First-principles data

Crystal & System & Functional & Remark & D(0 K) [eV] \\
\hline
the gas-phase dissociation Y(OEt)3⁻ → Y(OEt)2⁻ + OEt & - & ωB97M-V//ωB97X-D3(BJ) & not checked against measurements; a structure keeps a stray imaginary mode & 4.29 \\
gas-phase dissociation TeH(hmds)⁻ → Te(hmds)⁻ + H & hmds: bis(trimethylsilyl)amido & ωB97M-V//ωB97X-D3(BJ) & not checked against measurements & 1.50 \\